crystal, case, functional, remark, "reaction energy E_rxn, non-interacting separate adsorbates [eV]"
surface reaction HCOOH_ads → CHOH_ads + O_ads on Ir(111) with 2.9 × 10¹⁴ cm⁻² of preadsorbed CH2CHCH2, surface cell area 1.03 nm², rev-vdW-DF2, not checked against measurements, 0.21